Crystal	System	Method	Remark	Result
amorphous SiO2 with 4.1 OH per nm²	F atom (bonded to B; one of 2 alike) of intact adsorbed BF3, coverage 0.69 per nm²	r²SCAN ΔSCF on r²SCAN+rVV10 geometries	not checked against measurements; one small patch, and a learned potential made the glass; the surface is metastable, as it has a lower form; at best metastable, as a reacted form is lower	F 1s XPS chemical shift referenced to the F atom bonded to B in the free BF₃ molecule -2.55 eV; ΔBE_initial(F 1s) vs. F bonded to B in BF₃(g) -1.50 eV; final-state relaxation contribution to the F 1s chemical shift from fluorine bonded to boron in the free BF₃ molecule -1.05 eV
bare monoclinic HfO2(-111)	F atom (in F5Mo; bonded to Mo, and to 2 Hf of the surface) of the adsorbed product of the step MoF6 → MoF5* + F*, coverage 0.76 per nm²	PBEsol ΔSCF on r²SCAN+rVV10 geometries	not checked against measurements; the product may have lower forms	F 1s XPS chemical shift referenced to the F atom bonded to Mo in the free MoF₆ molecule -2.91 eV